DFT results

Task: estimate the r²SCAN result for Ga₆PdRh₅ in #71.
Answer: mean Rh Bader volume 16.4 Å3, mean Pd Bader volume 16.0 Å3 and mean Ga Bader volume 11.1 Å3

Q: What does r²SCAN give for Na3CrV2Se6 in C2/m?
A: The mean Na Bader volume is 9.3 Å3, the mean Cr Bader volume is 10.8 Å3, the mean V Bader volume is 10.9 Å3 and the mean Se Bader volume is 31.7 Å3.

Q: What does r²SCAN give for Ho5Ga3 in P63/mcm?
A: The mean Ho Bader volume is 20.8 Å3 and the mean Ga Bader volume is 33.6 Å3.

Task: estimate the r²SCAN result for cubic spinel In₂CdO₄.
Answer: mean Cd Bader volume 17.9 Å3, mean In Bader volume 11.7 Å3 and mean O Bader volume 14.0 Å3

Task: estimate the r²SCAN result for Mg₃Sr₄ in #191.
Answer: mean Sr Bader volume 35.7 Å3 and mean Mg Bader volume 45.9 Å3

Q: What does r²SCAN give for Ti₅Ge₂Bi in #140?
A: The mean Ti Bader volume is 12.9 Å3, the mean Ge Bader volume is 22.0 Å3 and the mean Bi Bader volume is 30.2 Å3.

Task: estimate the r2SCAN+rVV10 result for KRb₅Te₃ in #15.
Answer: mean Rb Bader volume 33.1 Å3, mean K Bader volume 26.5 Å3 and mean Te Bader volume 70.2 Å3

Task: estimate the r²SCAN result for Ga₉Pt₂Ba₃ in #71.
Answer: mean Ba Bader volume 27.1 Å3, mean Pt Bader volume 25.9 Å3 and mean Ga Bader volume 20.7 Å3